Calculated properties

* monoclinic TaSn2SSe5 [Cm], neutral selenium-site vacancy (site 3 of 5), periodic cell with 27 atoms: HSE06+D3(BJ) DOS within ~0.4 eV of E_F 0.240 states/eV per atom